Σ3 (112)[1-10] symmetric tilt CSL boundary in CsCl-type NiAl with Ni substituted by Al, substituting on the most compressed Ni site, one antisite atom per 0.80 nm² by r²SCAN (remark: not checked against measurements) → segregation energy relative to a substitutional site in bulk NiAl (negative = favorable segregation) 0.15 eV